* cobalt (space group No. 194), (0001) biaxial tension, equal in-plane strains, zero out-of-plane normal stress: GGA-PBEsol magnetic moment (per 2-atom cell, at 0% biaxial strain) 3.14 μB, magnetic moment (per 2-atom cell, at 0.8% biaxial strain) 3.15 μB, magnetic moment (per 2-atom cell, at 2% biaxial strain) 3.17 μB, magnetic moment (per 2-atom cell, at 4% biaxial strain) 3.19 μB, magnetic moment (per 2-atom cell, at 6% biaxial strain) 3.23 μB, magnetic moment (per 2-atom cell, at 8% biaxial strain) 3.27 μB